First-principles data

Task: estimate the r2SCAN result for NiFe15 [Pm-3m].
Answer: density of electronic states g(E) within roughly 0.4 eV on either side of the Fermi level 0.650 states/eV per atom, spin polarization near E_F -56.51 % and maximum spin magnetic moment on a single atom 2.832 Bohr magnetons

Task: estimate the HSE06+D3(BJ) result for substitutional bismuth on the selenium site (site 1 of 4) in HfSeTe [P3m1] (on 1 of 16 sublattice sites).
Answer: density of electronic states g(E) within roughly 0.4 eV on either side of the Fermi level 0.155 states/eV per atom

Q: What does TM give for Pd2B [Pnnm]?
A: The density of electronic states g(E) within roughly 0.4 eV on either side of the Fermi level is 0.266 states/eV per atom.

Task: estimate the r2SCAN+D3(BJ)-ATM result for a neutral Ti vacancy in TiMo2SiC4 [P3m1] (32-atom cell).
Answer: density of electronic states g(E) within roughly 0.4 eV on either side of the Fermi level 0.297 states/eV per atom

Q: What does optB88-vdW give for Al3Cu2Sr [Cmcm]?
A: The density of electronic states g(E) within roughly 0.4 eV on either side of the Fermi level is 0.245 states/eV per atom.

Task: estimate the PBEsol result for Lu4Te2SeS [P2/m].
Answer: density of electronic states g(E) within roughly 0.4 eV on either side of the Fermi level 0.373 states/eV per atom, G_Hill 34.89 GPa, E_VRH 91.76 GPa, highest Γ-point phonon frequency of the simulation cell 329.5 1/cm, polycrystalline Poisson's ratio ν (Hill average) 0.315 and polycrystalline P-wave velocity 3.676 km/s

Task: estimate the HSE06 result for substitutional nickel on the silicon site (5-fold site) in CoGdSi3 [I4mm] (on 1 of 15 sublattice sites).
Answer: density of electronic states g(E) within roughly 0.4 eV on either side of the Fermi level 0.245 states/eV per atom, spin polarization near E_F 2.45 %, total spin moment m_s of the cell 34.95 Bohr magnetons and maximum spin magnetic moment on a single atom 7.077 Bohr magnetons

Q: What does optB86b-vdW give for the neutral hydrogen interstitial in Ti2Ge [P4/nmm] (periodic cell with 24 atoms)?
A: The density of electronic states g(E) within roughly 0.4 eV on either side of the Fermi level is 0.866 states/eV per atom.

Q: What does r2SCAN+SOC give for a neutral platinum-on-yttrium antisite defect in ZnPt2Y [P4/mmm] (periodic cell with 32 atoms)?
A: The density of electronic states g(E) within roughly 0.4 eV on either side of the Fermi level is 0.298 states/eV per atom.

Task: estimate the HISS result for a neutral silicon vacancy (site 1 of 5) in Ge6Si5C [Pm] (periodic cell with 72 atoms) (remark: doubtful: a label or description may not fit the structure that was computed).
Answer: density of electronic states g(E) within roughly 0.4 eV on either side of the Fermi level 0.071 states/eV per atom

Q: What does SOGGA give for ZnPdCoO4 [Imma]?
A: The density of electronic states g(E) within roughly 0.4 eV on either side of the Fermi level is 0.401 states/eV per atom.

Q: What does MS-B86bl give for substitutional zinc on the aluminum site in AlB2 [P6/mmm] (on 1 of 8 sublattice sites)?
A: The density of electronic states g(E) within roughly 0.4 eV on either side of the Fermi level is 0.136 states/eV per atom.

Q: What does HSE06 give for substitutional bismuth on the tin site (site 2 of 2) in Sn3Mg [I4/mmm] (on 1 of 24 sublattice sites)?
A: The density of electronic states g(E) within roughly 0.4 eV on either side of the Fermi level is 0.451 states/eV per atom.

Q: What does vdW-DF give for a neutral zinc vacancy (site 1 of 2) in Zn4TiZr5 [P4/mmm] (periodic cell with 40 atoms)?
A: The density of electronic states g(E) within roughly 0.4 eV on either side of the Fermi level is 0.924 states/eV per atom.

Task: estimate the HSE06 result for substitutional chlorine on the oxygen site in CuLaO3 [R-3c] (on 1 of 24 sublattice sites) (remark: doubtful: the cells may differ in a second way, such as a distortion that only some of them made, so their differences needn't come from the stated change).
Answer: density of electronic states g(E) within roughly 0.4 eV on either side of the Fermi level 0.077 states/eV per atom

Task: estimate the LDA result for Ta3Sr2NaO9 [P-3m1].
Answer: density of electronic states g(E) within roughly 0.4 eV on either side of the Fermi level 0.187 states/eV per atom

Task: estimate the r2SCAN result for Ce3AlC [Pm-3m].
Answer: density of electronic states g(E) within roughly 0.4 eV on either side of the Fermi level 1.354 states/eV per atom, spin polarization near E_F 54.21 % and maximum spin magnetic moment on a single atom 0.692 Bohr magnetons

Q: What does r2SCAN give for YTe2 [P4/nmm] (remark: doubtful)?
A: The density of electronic states g(E) within roughly 0.4 eV on either side of the Fermi level is 0.139 states/eV per atom.

Q: What does HSE06 give for Ta substituting for Ca in CaLaCo4 [F-43m] (1 in 4) (remark: doubtful: the cells may be in different spin or electronic states, so their differences needn't come from the stated change)?
A: The density of electronic states g(E) within roughly 0.4 eV on either side of the Fermi level is 0.563 states/eV per atom, the spin polarization near E_F is -18.44 %, the total spin moment m_s of the cell is 27.45 Bohr magnetons and the maximum spin magnetic moment on a single atom is 2.070 Bohr magnetons.

Q: What does HSE06 give for a neutral copper vacancy (site 3 of 3) in Cu4Sr2AsSb3 [P-4m2] (periodic cell with 30 atoms)?
A: The density of electronic states g(E) within roughly 0.4 eV on either side of the Fermi level is 0.285 states/eV per atom.

Q: What does r2SCAN+D3(BJ)+SOC give for a neutral Mg vacancy (site 2 of 2) in Mg3Pt12Bi [P4/mmm] (32-atom cell)?
A: The density of electronic states g(E) within roughly 0.4 eV on either side of the Fermi level is 0.696 states/eV per atom.

Q: What does r2SCAN+SOC give for the neutral boron interstitial in Pb2Ag5O6 [P-31m] (periodic cell with 26 atoms)?
A: The density of electronic states g(E) within roughly 0.4 eV on either side of the Fermi level is 0.062 states/eV per atom.

Q: What does SOGGA give for substitutional gallium on the germanium site in L12 Ni3Ge [Pm-3m] (on 1 of 8 sublattice sites)?
A: The density of electronic states g(E) within roughly 0.4 eV on either side of the Fermi level is 0.763 states/eV per atom.

Q: What does vdW-DF2 give for TiNi2Al [Fm-3m]?
A: The density of electronic states g(E) within roughly 0.4 eV on either side of the Fermi level is 0.831 states/eV per atom.